Relaxed structures from a DFT study of O3 adsorbed on Ru(0001) precovered with 1.3 dmpd per nm²

They can include metastable forms and reference structures, such as a clean host or a free molecule. Learned potentials proposed many of the starting structures, and made any amorphous part.

A slab (C14H22O3Ru100), relaxed in rev-vdW-DF2 with the first 50 atoms held:
139
Lattice="13.5531 0 0 -6.7765 11.7373 0 0 0 25" pbc="T T F"
Ru 0 1.565 6
Ru 2.711 1.565 6
Ru 5.421 1.565 6
Ru 8.132 1.565 6
Ru 10.842 1.565 6
Ru -1.355 3.912 6
Ru 1.355 3.912 6
Ru 4.066 3.912 6
Ru 6.777 3.912 6
Ru 9.487 3.912 6
Ru -2.711 6.26 6
Ru 0 6.26 6
Ru 2.711 6.26 6
Ru 5.421 6.26 6
Ru 8.132 6.26 6
Ru -4.066 8.607 6
Ru -1.355 8.607 6
Ru 1.355 8.607 6
Ru 4.066 8.607 6
Ru 6.776 8.607 6
Ru -5.421 10.955 6
Ru -2.711 10.955 6
Ru 0 10.955 6
Ru 2.711 10.955 6
Ru 5.421 10.955 6
Ru 1.355 0.782 8.138
Ru 4.066 0.782 8.138
Ru 6.777 0.782 8.138
Ru 9.487 0.782 8.138
Ru 12.198 0.782 8.138
Ru 0 3.13 8.138
Ru 2.711 3.13 8.138
Ru 5.421 3.13 8.138
Ru 8.132 3.13 8.138
Ru 10.843 3.13 8.138
Ru -1.355 5.477 8.138
Ru 1.355 5.477 8.138
Ru 4.066 5.477 8.138
Ru 6.777 5.477 8.138
Ru 9.487 5.477 8.138
Ru -2.711 7.825 8.138
Ru 0 7.825 8.138
Ru 2.711 7.825 8.138
Ru 5.421 7.825 8.138
Ru 8.132 7.825 8.138
Ru -4.066 10.172 8.138
Ru -1.355 10.172 8.138
Ru 1.355 10.172 8.138
Ru 4.066 10.172 8.138
Ru 6.777 10.172 8.138
Ru 0.004 1.568 10.234
Ru 6.782 8.61 10.224
Ru 0.016 10.954 10.248
Ru 2.7 1.557 10.26
Ru 5.414 1.568 10.284
Ru 8.136 1.56 10.282
Ru 10.845 1.557 10.284
Ru -1.348 3.92 10.294
Ru 1.343 3.914 10.287
Ru 4.079 3.915 10.256
Ru 6.779 3.914 10.255
Ru 9.474 3.909 10.271
Ru -2.711 6.249 10.29
Ru -0.011 6.263 10.252
Ru 2.701 6.26 10.281
Ru 5.433 6.275 10.276
Ru 8.12 6.255 10.284
Ru -4.062 8.614 10.256
Ru -1.347 8.601 10.284
Ru 1.344 8.601 10.26
Ru 4.079 8.606 10.261
Ru -2.714 10.944 10.262
Ru 2.707 10.949 10.271
Ru -5.422 10.957 10.29
Ru 5.421 10.961 10.285
Ru 4.004 0.808 12.339
Ru 6.763 0.779 12.332
Ru 9.527 0.791 12.33
Ru 10.798 3.171 12.328
Ru 9.539 5.487 12.335
Ru -2.759 7.829 12.315
Ru 8.178 7.843 12.339
Ru 2.751 7.88 12.309
Ru 6.765 10.141 12.341
Ru 4.067 10.194 12.322
Ru 12.118 0.741 12.399
Ru 1.357 0.775 12.358
Ru -0.034 3.117 12.389
Ru 5.441 3.092 12.351
Ru 8.164 3.091 12.365
Ru 2.756 3.212 12.367
Ru -1.419 5.423 12.397
Ru 1.434 5.408 12.431
Ru 3.978 5.463 12.351
Ru 5.408 7.835 12.439
Ru -0.002 7.866 12.401
Ru -4.042 10.237 12.395
Ru -1.363 10.156 12.397
Ru 6.808 5.448 12.471
Ru 1.386 10.156 12.476
O -0.039 1.522 13.592
O -0.039 6.225 13.559
O 2.77 4.638 13.807
C 6.799 3.936 14.126
C 6.784 8.435 14.096
C -3.046 11.198 14.203
H 6.206 0.439 14.338
H 3.889 0.594 14.315
H 7.836 8.002 14.254
C -0.54 11.043 14.281
H 5.806 3.45 14.385
C 1.093 9.113 14.402
H 7.63 3.26 14.466
C 5.775 6.144 14.465
H 0.251 8.401 14.482
H 6.786 9.472 14.511
C -1.831 10.42 14.528
C 6.963 5.325 14.582
C 5.681 7.598 14.569
C 0.808 10.513 14.563
H 4.821 5.631 14.674
H -3.921 10.997 14.845
H 1.992 8.72 14.887
H 8.458 0.68 15.14
H 9.07 5.193 15.079
H -2.858 8.639 15.194
H 4.443 9.219 15.292
H 2.753 11.02 15.379
C 1.709 11.356 15.437
C 8.141 5.642 15.47
H 3.733 7.584 15.49
C 4.667 8.167 15.527
C -2.034 9.296 15.519
H 8.311 6.716 15.601
H -1.148 8.675 15.684
H 7.956 5.212 16.472
H -2.318 9.733 16.495
H 1.378 11.288 16.491
H 5.049 8.116 16.564

A slab (C14H22O3Ru100), relaxed in rev-vdW-DF2 with the first 50 atoms held:
139
Lattice="13.5531 0 0 -6.7765 11.7373 0 0 0 25" pbc="T T F"
Ru 0 1.565 6
Ru 2.711 1.565 6
Ru 5.421 1.565 6
Ru 8.132 1.565 6
Ru 10.842 1.565 6
Ru -1.355 3.912 6
Ru 1.355 3.912 6
Ru 4.066 3.912 6
Ru 6.777 3.912 6
Ru 9.487 3.912 6
Ru -2.711 6.26 6
Ru 0 6.26 6
Ru 2.711 6.26 6
Ru 5.421 6.26 6
Ru 8.132 6.26 6
Ru -4.066 8.607 6
Ru -1.355 8.607 6
Ru 1.355 8.607 6
Ru 4.066 8.607 6
Ru 6.776 8.607 6
Ru -5.421 10.955 6
Ru -2.711 10.955 6
Ru 0 10.955 6
Ru 2.711 10.955 6
Ru 5.421 10.955 6
Ru 1.355 0.782 8.138
Ru 4.066 0.782 8.138
Ru 6.777 0.782 8.138
Ru 9.487 0.782 8.138
Ru 12.198 0.782 8.138
Ru 0 3.13 8.138
Ru 2.711 3.13 8.138
Ru 5.421 3.13 8.138
Ru 8.132 3.13 8.138
Ru 10.843 3.13 8.138
Ru -1.355 5.477 8.138
Ru 1.355 5.477 8.138
Ru 4.066 5.477 8.138
Ru 6.777 5.477 8.138
Ru 9.487 5.477 8.138
Ru -2.711 7.825 8.138
Ru 0 7.825 8.138
Ru 2.711 7.825 8.138
Ru 5.421 7.825 8.138
Ru 8.132 7.825 8.138
Ru -4.066 10.172 8.138
Ru -1.355 10.172 8.138
Ru 1.355 10.172 8.138
Ru 4.066 10.172 8.138
Ru 6.777 10.172 8.138
Ru 10.85 1.566 10.224
Ru 4.069 3.902 10.249
Ru -2.712 6.258 10.246
Ru 4.066 8.608 10.245
Ru 0.011 1.569 10.274
Ru 2.705 1.568 10.268
Ru 5.414 1.564 10.278
Ru 8.135 1.556 10.285
Ru -1.351 3.918 10.285
Ru 1.359 3.913 10.269
Ru 6.769 3.911 10.275
Ru 9.496 3.929 10.295
Ru -0.006 6.249 10.281
Ru 8.143 6.244 10.273
Ru 2.707 6.26 10.269
Ru 5.431 6.252 10.28
Ru -4.062 8.595 10.304
Ru -1.361 8.606 10.284
Ru 1.36 8.614 10.277
Ru 6.775 8.608 10.271
Ru -5.426 10.945 10.271
Ru -2.71 10.95 10.269
Ru -0.008 10.959 10.266
Ru 2.713 10.967 10.263
Ru 5.41 10.953 10.277
Ru 1.329 0.742 12.342
Ru 6.769 0.78 12.327
Ru 12.223 0.788 12.339
Ru 5.468 3.128 12.345
Ru 8.107 3.115 12.321
Ru 10.845 3.099 12.338
Ru -0.024 3.154 12.324
Ru 4.052 5.466 12.336
Ru 5.404 7.821 12.322
Ru 0.045 7.852 12.319
Ru -1.33 10.136 12.34
Ru 1.302 10.186 12.339
Ru 6.8 10.165 12.322
Ru 4.062 0.747 12.412
Ru 9.474 0.808 12.438
Ru 2.67 3.146 12.442
Ru -1.257 5.418 12.385
Ru 1.345 5.502 12.356
Ru 6.761 5.505 12.357
Ru 2.684 7.822 12.353
Ru 8.053 7.842 12.399
Ru -2.676 7.91 12.401
Ru -4.073 10.118 12.358
Ru 9.454 5.446 12.487
Ru 4.084 10.143 12.474
O -2.546 6.308 13.543
O 7.454 6.552 14.012
C 2.748 0.173 14.149
C 10.818 1.364 14.119
C 2.797 4.684 14.134
C 4.022 8.593 14.115
H 1.716 0.635 14.286
H 11.863 0.915 14.263
O 8.618 5.713 14.305
C 3.837 2.446 14.358
H 3.811 5.16 14.353
H 3.024 8.097 14.358
C 2.992 10.817 14.395
C 3.888 0.994 14.541
H 10.828 2.391 14.547
H 4.826 2.951 14.511
H 1.997 5.338 14.548
H 4.849 7.927 14.47
H 2.008 10.312 14.55
C 9.698 0.535 14.559
C 2.675 3.285 14.565
C 4.158 9.979 14.588
H -4.043 10.895 14.595
H 6.243 9.855 15.147
H 0.603 3.38 15.177
H 8.469 2.151 15.322
H -1.646 11.108 15.259
H 5.852 0.999 15.404
C 4.916 0.428 15.48
H 7.768 0.517 15.497
C 8.7 1.096 15.535
C 1.561 2.963 15.531
C 5.301 10.295 15.518
H 1.428 1.89 15.704
H 5.454 11.37 15.666
H 4.56 0.502 16.525
H 1.79 3.429 16.507
H 5.091 9.85 16.508
H 9.096 1.028 16.566

A slab (C14H22O3Ru100), relaxed in rev-vdW-DF2 with the first 50 atoms held:
139
Lattice="13.5531 0 0 -6.7765 11.7373 0 0 0 25" pbc="T T F"
Ru 0 1.565 6
Ru 2.711 1.565 6
Ru 5.421 1.565 6
Ru 8.132 1.565 6
Ru 10.842 1.565 6
Ru -1.355 3.912 6
Ru 1.355 3.912 6
Ru 4.066 3.912 6
Ru 6.777 3.912 6
Ru 9.487 3.912 6
Ru -2.711 6.26 6
Ru 0 6.26 6
Ru 2.711 6.26 6
Ru 5.421 6.26 6
Ru 8.132 6.26 6
Ru -4.066 8.607 6
Ru -1.355 8.607 6
Ru 1.355 8.607 6
Ru 4.066 8.607 6
Ru 6.776 8.607 6
Ru -5.421 10.955 6
Ru -2.711 10.955 6
Ru 0 10.955 6
Ru 2.711 10.955 6
Ru 5.421 10.955 6
Ru 1.355 0.782 8.138
Ru 4.066 0.782 8.138
Ru 6.777 0.782 8.138
Ru 9.487 0.782 8.138
Ru 12.198 0.782 8.138
Ru 0 3.13 8.138
Ru 2.711 3.13 8.138
Ru 5.421 3.13 8.138
Ru 8.132 3.13 8.138
Ru 10.843 3.13 8.138
Ru -1.355 5.477 8.138
Ru 1.355 5.477 8.138
Ru 4.066 5.477 8.138
Ru 6.777 5.477 8.138
Ru 9.487 5.477 8.138
Ru -2.711 7.825 8.138
Ru 0 7.825 8.138
Ru 2.711 7.825 8.138
Ru 5.421 7.825 8.138
Ru 8.132 7.825 8.138
Ru -4.066 10.172 8.138
Ru -1.355 10.172 8.138
Ru 1.355 10.172 8.138
Ru 4.066 10.172 8.138
Ru 6.777 10.172 8.138
Ru 10.848 1.558 10.239
Ru 1.354 3.903 10.238
Ru 6.767 3.913 10.23
Ru -2.703 6.264 10.235
Ru -2.7 10.956 10.233
Ru -0.004 1.574 10.303
Ru 2.709 1.568 10.285
Ru 5.427 1.573 10.297
Ru 8.124 1.581 10.28
Ru -1.332 3.904 10.294
Ru 4.068 3.889 10.3
Ru 9.47 3.897 10.284
Ru 0.004 6.258 10.283
Ru 2.696 6.254 10.284
Ru 5.442 6.26 10.278
Ru 8.12 6.261 10.288
Ru -4.06 8.615 10.269
Ru -1.368 8.605 10.281
Ru 1.353 8.603 10.259
Ru 4.069 8.604 10.266
Ru 6.772 8.612 10.259
Ru -5.417 10.941 10.272
Ru 0.004 10.95 10.268
Ru 2.713 10.943 10.275
Ru 5.418 10.944 10.282
Ru 1.321 0.721 12.323
Ru 6.782 0.735 12.318
Ru 12.233 0.799 12.344
Ru 10.834 3.142 12.329
Ru -1.363 5.492 12.336
Ru 9.516 5.51 12.326
Ru 0.054 7.799 12.321
Ru 8.065 7.818 12.34
Ru -1.337 10.184 12.34
Ru 1.344 10.152 12.341
Ru 6.763 10.163 12.325
Ru 4.071 0.818 12.358
Ru 9.476 0.775 12.366
Ru -0.044 3.085 12.402
Ru 2.784 3.091 12.408
Ru 5.356 3.085 12.406
Ru 8.234 3.108 12.448
Ru 1.321 5.523 12.389
Ru 6.811 5.515 12.391
Ru 4.075 5.556 12.352
Ru 2.735 7.74 12.387
Ru 5.426 7.765 12.408
Ru -4.081 10.19 12.428
Ru 4.04 10.183 12.442
Ru -2.682 7.79 12.49
O 1.363 3.901 13.559
O 6.734 3.922 13.57
O 4.096 7.016 13.77
C -2.725 6.278 14.145
C -2.748 10.782 14.122
C 9.486 2.731 14.243
C 2.743 9.823 14.245
H 10.59 3.046 14.303
H 1.687 10.249 14.284
H -1.704 10.337 14.265
C 10.494 0.436 14.354
H 9.832 5.784 14.373
C -3.776 8.489 14.404
H 11.478 0.958 14.468
C 9.338 1.282 14.521
H -1.896 5.615 14.497
H 4.035 0.067 14.559
C -2.6 7.668 14.606
H 8.799 7.976 14.56
C -3.866 9.945 14.552
C 3.82 10.724 14.573
H 2.77 8.847 14.741
H 8.967 3.404 14.945
H 7.226 1.34 15.022
H -0.512 7.579 15.163
H -5.111 11.553 15.299
C 8.172 0.926 15.416
H 5.111 9.191 15.404
H 7.728 9.922 15.435
H 5.804 10.841 15.403
C -1.462 8.002 15.535
C 4.882 10.258 15.537
C -4.889 10.495 15.508
H 1.269 11.587 15.574
H -1.324 9.079 15.684
H 8.338 1.389 16.407
H -1.664 7.555 16.525
H -4.524 10.412 16.549
H 4.534 10.413 16.576

A slab (C14H22O3Ru100), relaxed in rev-vdW-DF2 with the first 50 atoms held:
139
Lattice="13.5531 0 0 -6.7765 11.7373 0 0 0 25" pbc="T T F"
Ru 0 1.565 6
Ru 2.711 1.565 6
Ru 5.421 1.565 6
Ru 8.132 1.565 6
Ru 10.842 1.565 6
Ru -1.355 3.912 6
Ru 1.355 3.912 6
Ru 4.066 3.912 6
Ru 6.777 3.912 6
Ru 9.487 3.912 6
Ru -2.711 6.26 6
Ru 0 6.26 6
Ru 2.711 6.26 6
Ru 5.421 6.26 6
Ru 8.132 6.26 6
Ru -4.066 8.607 6
Ru -1.355 8.607 6
Ru 1.355 8.607 6
Ru 4.066 8.607 6
Ru 6.776 8.607 6
Ru -5.421 10.955 6
Ru -2.711 10.955 6
Ru 0 10.955 6
Ru 2.711 10.955 6
Ru 5.421 10.955 6
Ru 1.355 0.782 8.138
Ru 4.066 0.782 8.138
Ru 6.777 0.782 8.138
Ru 9.487 0.782 8.138
Ru 12.198 0.782 8.138
Ru 0 3.13 8.138
Ru 2.711 3.13 8.138
Ru 5.421 3.13 8.138
Ru 8.132 3.13 8.138
Ru 10.843 3.13 8.138
Ru -1.355 5.477 8.138
Ru 1.355 5.477 8.138
Ru 4.066 5.477 8.138
Ru 6.777 5.477 8.138
Ru 9.487 5.477 8.138
Ru -2.711 7.825 8.138
Ru 0 7.825 8.138
Ru 2.711 7.825 8.138
Ru 5.421 7.825 8.138
Ru 8.132 7.825 8.138
Ru -4.066 10.172 8.138
Ru -1.355 10.172 8.138
Ru 1.355 10.172 8.138
Ru 4.066 10.172 8.138
Ru 6.777 10.172 8.138
Ru 2.724 1.567 10.232
Ru -2.701 6.265 10.247
Ru 5.408 6.258 10.226
Ru 2.709 10.95 10.249
Ru 0.005 1.568 10.271
Ru 5.418 1.552 10.277
Ru 8.132 1.566 10.267
Ru 10.849 1.553 10.28
Ru -1.35 3.92 10.273
Ru 1.353 3.898 10.292
Ru 4.071 3.925 10.293
Ru 6.785 3.916 10.28
Ru 9.481 3.912 10.285
Ru -0.007 6.247 10.266
Ru 2.718 6.247 10.294
Ru 8.128 6.253 10.31
Ru -4.054 8.608 10.253
Ru -1.37 8.605 10.29
Ru 1.354 8.625 10.265
Ru 4.059 8.607 10.284
Ru 6.765 8.595 10.294
Ru -5.421 10.961 10.275
Ru -2.712 10.957 10.272
Ru 0.011 10.959 10.266
Ru 5.41 10.953 10.276
Ru 4.076 0.744 12.35
Ru 9.475 0.811 12.349
Ru 5.443 3.08 12.32
Ru 8.123 3.178 12.338
Ru 1.354 5.46 12.336
Ru -0.003 7.824 12.33
Ru 6.713 10.145 12.318
Ru -1.359 10.176 12.318
Ru 4.105 10.159 12.346
Ru 1.371 0.742 12.415
Ru 12.189 0.73 12.351
Ru 6.767 0.819 12.354
Ru 10.815 3.082 12.353
Ru 2.752 3.152 12.359
Ru 4.017 5.413 12.399
Ru 6.847 5.437 12.394
Ru 9.408 5.421 12.404
Ru -1.355 5.485 12.382
Ru -2.677 7.84 12.445
Ru 2.659 7.808 12.422
Ru 8.103 7.847 12.378
Ru 5.438 7.878 12.385
Ru -4.066 10.209 12.366
Ru -0.028 3.164 12.478
Ru 1.31 10.195 12.454
O 5.433 6.238 13.546
O -2.768 6.201 13.619
O -4.116 8.679 13.621
C 8.17 0.026 14.121
C 2.535 1.515 14.161
C -1.436 3.604 14.223
C 1.408 7.277 14.183
C 0.032 1.621 14.305
H 2.631 2.624 14.345
H 11.214 2.907 14.314
H 0.372 7.73 14.293
H 9.166 0.526 14.358
H 12.661 0.984 14.434
C 2.468 9.553 14.378
H 7.353 0.677 14.515
C 1.272 0.875 14.529
H 3.447 10.075 14.526
H 3.442 1.013 14.56
C -0.168 3.025 14.623
H 1.402 6.265 14.625
C 2.539 8.106 14.568
C 1.287 10.368 14.571
H -1.667 4.567 14.694
H -0.802 10.397 15.136
H 7.13 10.783 15.219
H -4.645 10.763 15.264
H 1.714 3.827 15.448
H 3.739 6.491 15.379
H 4.538 8.076 15.4
C -5.529 11.398 15.42
C 3.57 7.567 15.523
C 0.167 10.036 15.524
C 0.644 3.743 15.677
H 0.072 8.965 15.736
H 0.251 4.76 15.821
H 0.354 10.547 16.486
H -5.56 11.704 16.482
H 0.55 3.21 16.64
H 3.225 7.734 16.561

A slab (C14H22O3Ru100), relaxed in rev-vdW-DF2 with the first 50 atoms held:
139
Lattice="13.5531 0 0 -6.7765 11.7373 0 0 0 27.5" pbc="T T F"
Ru 0 1.565 6
Ru 2.711 1.565 6
Ru 5.421 1.565 6
Ru 8.132 1.565 6
Ru 10.842 1.565 6
Ru -1.355 3.912 6
Ru 1.355 3.912 6
Ru 4.066 3.912 6
Ru 6.777 3.912 6
Ru 9.487 3.912 6
Ru -2.711 6.26 6
Ru 0 6.26 6
Ru 2.711 6.26 6
Ru 5.421 6.26 6
Ru 8.132 6.26 6
Ru -4.066 8.607 6
Ru -1.355 8.607 6
Ru 1.355 8.607 6
Ru 4.066 8.607 6
Ru 6.776 8.607 6
Ru -5.421 10.955 6
Ru -2.711 10.955 6
Ru 0 10.955 6
Ru 2.711 10.955 6
Ru 5.421 10.955 6
Ru 1.355 0.782 8.138
Ru 4.066 0.782 8.138
Ru 6.777 0.782 8.138
Ru 9.487 0.782 8.138
Ru 12.198 0.782 8.138
Ru 0 3.13 8.138
Ru 2.711 3.13 8.138
Ru 5.421 3.13 8.138
Ru 8.132 3.13 8.138
Ru 10.843 3.13 8.138
Ru -1.355 5.477 8.138
Ru 1.355 5.477 8.138
Ru 4.066 5.477 8.138
Ru 6.777 5.477 8.138
Ru 9.487 5.477 8.138
Ru -2.711 7.825 8.138
Ru 0 7.825 8.138
Ru 2.711 7.825 8.138
Ru 5.421 7.825 8.138
Ru 8.132 7.825 8.138
Ru -4.066 10.172 8.138
Ru -1.355 10.172 8.138
Ru 1.355 10.172 8.138
Ru 4.066 10.172 8.138
Ru 6.777 10.172 8.138
Ru 4.072 3.917 10.231
Ru -2.705 10.952 10.246
Ru -0.009 1.565 10.267
Ru 2.715 1.575 10.266
Ru 5.411 1.559 10.276
Ru 8.127 1.557 10.277
Ru 10.844 1.56 10.271
Ru -1.363 3.915 10.28
Ru 1.358 3.904 10.276
Ru 6.786 3.917 10.276
Ru 9.482 3.915 10.265
Ru -2.706 6.253 10.256
Ru -0.002 6.261 10.292
Ru 2.714 6.254 10.276
Ru 5.417 6.262 10.283
Ru 8.131 6.263 10.278
Ru -4.067 8.607 10.273
Ru -1.346 8.608 10.278
Ru 1.358 8.604 10.276
Ru 4.067 8.608 10.275
Ru 6.771 8.607 10.274
Ru -0.004 10.946 10.278
Ru 2.714 10.948 10.283
Ru -5.421 10.954 10.284
Ru 5.42 10.95 10.279
Ru 1.305 0.788 12.345
Ru 6.794 0.767 12.324
Ru 12.237 0.758 12.334
Ru 0.002 3.121 12.326
Ru 5.447 3.133 12.342
Ru 8.103 3.095 12.344
Ru 1.326 5.484 12.331
Ru 6.753 5.491 12.324
Ru -2.703 7.811 12.346
Ru 0.017 7.827 12.34
Ru 2.71 7.824 12.337
Ru 5.413 7.815 12.335
Ru 1.361 10.169 12.337
Ru 4.073 10.162 12.342
Ru 6.77 10.169 12.334
Ru 9.479 0.743 12.353
Ru 2.696 3.148 12.435
Ru 10.844 3.092 12.415
Ru -1.3 5.47 12.352
Ru 4.064 5.501 12.357
Ru 9.438 5.503 12.449
Ru 8.117 7.856 12.353
Ru -1.318 10.138 12.361
Ru -4.086 10.169 12.355
Ru 4.097 0.75 12.472
C 9.523 2.496 14.14
C 4.047 3.711 14.113
C -3.997 6.998 14.125
C -2.741 10.955 14.091
H 8.492 2.957 14.289
H 5.089 3.245 14.254
H -2.987 7.484 14.347
H -3.74 10.443 14.33
C 2.988 1.433 14.379
C 10.605 4.768 14.363
H -1.907 10.291 14.447
H 2.001 0.929 14.538
C 10.661 3.316 14.542
H -1.963 5.275 14.526
H 8.745 7.654 14.518
C 4.154 0.594 14.59
H 9.508 1.478 14.584
C 2.929 2.888 14.564
H 4.073 4.728 14.562
C 9.437 5.604 14.572
H 6.246 0.583 15.156
H 7.354 5.667 15.161
H 11.903 1.689 15.252
H -0.918 3.313 15.387
H 1.723 4.496 15.373
C 5.271 0.923 15.546
C 11.697 2.748 15.472
C 8.319 5.279 15.531
H 1.029 2.857 15.566
C 1.961 3.439 15.572
H 8.204 4.208 15.733
H 5.33 1.989 15.792
H 5.088 0.393 16.497
H 11.35 2.824 16.519
H 8.524 5.77 16.499
H 2.404 3.361 16.583
O 5.08 3.511 18.009
O 3.453 2.642 19.249
O 4.631 3.188 19.198

A slab (C14H22O3Ru100), relaxed in rev-vdW-DF2 with the first 50 atoms held:
139
Lattice="13.5531 0 0 -6.7765 11.7373 0 0 0 27.5" pbc="T T F"
Ru 0 1.565 6
Ru 2.711 1.565 6
Ru 5.421 1.565 6
Ru 8.132 1.565 6
Ru 10.842 1.565 6
Ru -1.355 3.912 6
Ru 1.355 3.912 6
Ru 4.066 3.912 6
Ru 6.777 3.912 6
Ru 9.487 3.912 6
Ru -2.711 6.26 6
Ru 0 6.26 6
Ru 2.711 6.26 6
Ru 5.421 6.26 6
Ru 8.132 6.26 6
Ru -4.066 8.607 6
Ru -1.355 8.607 6
Ru 1.355 8.607 6
Ru 4.066 8.607 6
Ru 6.776 8.607 6
Ru -5.421 10.955 6
Ru -2.711 10.955 6
Ru 0 10.955 6
Ru 2.711 10.955 6
Ru 5.421 10.955 6
Ru 1.355 0.782 8.138
Ru 4.066 0.782 8.138
Ru 6.777 0.782 8.138
Ru 9.487 0.782 8.138
Ru 12.198 0.782 8.138
Ru 0 3.13 8.138
Ru 2.711 3.13 8.138
Ru 5.421 3.13 8.138
Ru 8.132 3.13 8.138
Ru 10.843 3.13 8.138
Ru -1.355 5.477 8.138
Ru 1.355 5.477 8.138
Ru 4.066 5.477 8.138
Ru 6.777 5.477 8.138
Ru 9.487 5.477 8.138
Ru -2.711 7.825 8.138
Ru 0 7.825 8.138
Ru 2.711 7.825 8.138
Ru 5.421 7.825 8.138
Ru 8.132 7.825 8.138
Ru -4.066 10.172 8.138
Ru -1.355 10.172 8.138
Ru 1.355 10.172 8.138
Ru 4.066 10.172 8.138
Ru 6.777 10.172 8.138
Ru 0.004 1.561 10.274
Ru 2.714 1.562 10.273
Ru 5.426 1.565 10.271
Ru 8.135 1.56 10.272
Ru 10.844 1.563 10.279
Ru -1.356 3.91 10.274
Ru 1.344 3.911 10.267
Ru 4.071 3.904 10.263
Ru 6.775 3.918 10.253
Ru 9.491 3.912 10.272
Ru 5.425 6.249 10.27
Ru -2.716 6.265 10.273
Ru -0.009 6.265 10.284
Ru 2.71 6.258 10.271
Ru 8.132 6.261 10.289
Ru -4.067 8.609 10.275
Ru -1.352 8.603 10.262
Ru 1.352 8.611 10.293
Ru 4.061 8.6 10.266
Ru 6.774 8.61 10.284
Ru -5.426 10.957 10.279
Ru -2.708 10.962 10.278
Ru 0.005 10.956 10.278
Ru 2.711 10.953 10.277
Ru 5.422 10.952 10.275
Ru 1.357 0.782 12.336
Ru 4.032 0.787 12.327
Ru 9.527 0.758 12.334
Ru 12.208 0.775 12.339
Ru 0.005 3.092 12.333
Ru 2.674 3.114 12.347
Ru 10.838 3.097 12.344
Ru 1.351 5.479 12.335
Ru 6.794 5.513 12.349
Ru 5.428 7.848 12.331
Ru 8.08 7.822 12.334
Ru 2.703 7.857 12.333
Ru 1.367 10.174 12.34
Ru 4.066 10.164 12.338
Ru 6.767 10.169 12.339
Ru 6.81 0.757 12.355
Ru 5.43 3.079 12.438
Ru 8.146 3.09 12.356
Ru -1.352 5.44 12.425
Ru 4.041 5.488 12.405
Ru 9.462 5.458 12.35
Ru 0.043 7.829 12.357
Ru -2.755 7.855 12.444
Ru -4.074 10.206 12.361
Ru -1.355 10.201 12.361
C 6.83 2.418 14.124
C -2.651 9.373 14.123
C 2.939 4.675 14.17
C -2.656 4.88 14.152
H 7.769 3.036 14.343
H 2.82 3.558 14.314
C 5.446 4.467 14.349
H 9.865 5.349 14.286
C -1.586 7.155 14.37
H -1.65 9.869 14.357
H 6.984 1.399 14.546
H 6.39 5.059 14.488
C 4.228 5.256 14.531
H -0.607 7.672 14.535
H -3.466 10.021 14.527
C 5.574 3.039 14.567
H 10.878 3.867 14.602
H 2.065 5.182 14.614
C -1.525 5.705 14.562
C -2.757 7.982 14.577
H 4.639 1.205 15.226
H 3.425 7.146 15.223
H 5.204 7.053 15.239
H 8.727 8.063 15.199
H -0.257 4.109 15.306
C 4.28 6.477 15.412
C 4.74 2.254 15.549
C -0.526 5.151 15.541
C -3.861 7.656 15.546
H 0.385 5.768 15.561
H 3.736 2.661 15.709
H 9.575 6.583 15.735
H 5.251 2.255 16.528
H 4.259 6.181 16.477
H -3.604 8.132 16.511
H -0.954 5.188 16.558
O -1.412 7.149 18.228
O -2.295 9.188 18.279
O -1.799 8.176 18.938
